formula, space group, case, method, result
Cu8SnS6, Pmn2_1, -, HSE06 hybrid DFT, theoretical energy band gap 1.2 eV
Dy4HgS2, Cmcm, -, r2SCAN meta-GGA, D_calc 8.88 g/cc; D(EF) 0.61 per eV per atom
LuSc3As4, Pm-3m, (1 0 0)-oriented surface, r2SCAN meta-GGA, γ_surf 0.7 J m-2
Nb4PS9, P3m1, -, r²SCAN+rVV10, total magnetic moment per atom 0.0 μB per atom
Li2MgTi3O8, P4332, -, DFT (PBEsol), rigidity modulus 71 GPa; Young's modulus of elasticity 177 GPa
Ca2AgSi3, Fmmm, -, r2SCAN meta-GGA, total magnetic moment per atom 0.0 μB per atom
InHf2ZrS6, P-31m, (0001)-oriented surface, r²SCAN+rVV10, γ_surf 0.1 J m-2
Ti8Nb3SbO26, P2/m, "(0 0 1)-oriented surface, on: cation", r2SCAN meta-GGA, "E_ads (NH3, metal/metalloid ion site) -1.14 eV"
Sr4MgTe5, I4, -, HSE06 hybrid DFT, theoretical energy band gap 2.6 eV
CsBa4O4, I4/m, -, r2SCAN meta-GGA, total magnetic moment per atom 0.0 μB per atom
TlPF6, R-3, -, r²SCAN+rVV10, ΔHf -2.7 eV/atom
EuCu11SiO4(PO4)3, Cm, -, r2SCAN meta-GGA, ΔHf -1.4 eV/atom
Hf7Mo9Si8, Pm, (12-2) surface, r2SCAN meta-GGA, γ_surf 2.4 J m-2
Mg8Al16O31, R3m, -, r2SCAN meta-GGA, bulk modulus K 192 GPa
brannerite-type ZnV2O6, C2/m, (2 0 -1)-oriented surface, r2SCAN meta-GGA, γ_surf 0.8 J m-2
Ce8ON7, Fm-3m, spin-restricted, r2SCAN meta-GGA, atomic volume 16 Å³/atom